ZrMoGe4 [P4/mmm] by anisotropic Eliashberg theory in r²SCAN → superconducting temperature by anisotropic Eliashberg theory in r2SCAN 2.9 K
Heusler LuNi2Sn [Fm-3m] by anisotropic Eliashberg theory in r²SCAN → superconducting temperature by anisotropic Eliashberg theory in r2SCAN 1.7 K
Sc4SiTe3 [P2/c] by anisotropic Eliashberg theory in r²SCAN → superconducting temperature by anisotropic Eliashberg theory in r2SCAN 0.0 K
NbW2C3 [P-6m2] by anisotropic Eliashberg theory in r²SCAN → superconducting temperature by anisotropic Eliashberg theory in r2SCAN 3.1 K
ScNi2Si [P6_3/mmc] by anisotropic Eliashberg theory in r²SCAN → superconducting temperature by anisotropic Eliashberg theory in r2SCAN 0.0 K
SrCa3Al3Si5 [P3m1] by anisotropic Eliashberg theory in r²SCAN → superconducting temperature by anisotropic Eliashberg theory in r2SCAN 7.2 K
Co3BeSi4 [C2/m] by anisotropic Eliashberg theory in r²SCAN → superconducting temperature by anisotropic Eliashberg theory in r2SCAN 2.5 K
NbRuSi [P-62m] by anisotropic Eliashberg theory in r²SCAN → superconducting temperature by anisotropic Eliashberg theory in r2SCAN 14.5 K; vs lab value: NbRuSi (TiFeSi type, oI36, Ima2): superconducting temperature 2.65 K
ScTi4ZnB4N [Pmmm] by anisotropic Eliashberg theory in r²SCAN → superconducting temperature by anisotropic Eliashberg theory in r2SCAN 0.0 K
La5Ni2Al3 [Cmcm] by anisotropic Eliashberg theory in r²SCAN → superconducting temperature by anisotropic Eliashberg theory in r2SCAN 4.7 K
MgAl2 [Fd-3m] by anisotropic Eliashberg theory in r²SCAN → superconducting temperature by anisotropic Eliashberg theory in r2SCAN 0.6 K
Ac2PbSe [Cmcm] by anisotropic Eliashberg theory in r²SCAN → superconducting temperature by anisotropic Eliashberg theory in r2SCAN 2.0 K
C15 LaMg2 by anisotropic Eliashberg theory in r²SCAN → superconducting temperature by anisotropic Eliashberg theory in r2SCAN 1.0 K; vs lab value: superconducting temperature 1.05 K (C15)
Nb3As2Te2 [R-3m] by anisotropic Eliashberg theory in r²SCAN → superconducting temperature by anisotropic Eliashberg theory in r2SCAN 5.3 K
TiNb4MoSn2 [Pm] by anisotropic Eliashberg theory in r²SCAN → superconducting temperature by anisotropic Eliashberg theory in r2SCAN 12.9 K
InSnBi [R3m] by anisotropic Eliashberg theory in r²SCAN → superconducting temperature by anisotropic Eliashberg theory in r2SCAN 7.5 K